Computed values

We ran r²SCAN+rVV10 on HfNTe (P4/nmm) and found that its density is 8.22 g/cc, its ΔE vs. competing phases is 177 meV atom⁻¹, its cohesive energy is 5.89 eV per atom and its DOS(E_F) is 0.25 per eV per atom.